Simulation summary

HSE06 on r²SCAN geometries run on amorphous InGaZnO4, Ga atom (neighbours O at 1.88, 1.92, 2.00 and 2.14 Å; H at 1.60 Å; nearest metal Ga at 3.06 Å; 1.6 Å from the defect) at interstitial H (charge -1; as H on metal; nearest metals Ga at 1.6 Å, Ga at 2.6 Å, In at 2.7 Å, Zn at 2.9 Å and Ga at 3.0 Å) (remark: such values missed their lab check; a learned potential made the glass; usually not the lowest form at this charge) finished: ⁷¹Ga quadrupole coupling constant (C_Q) = -29.1 MHz, asymmetry parameter η of the electric field gradient tensor = 0.22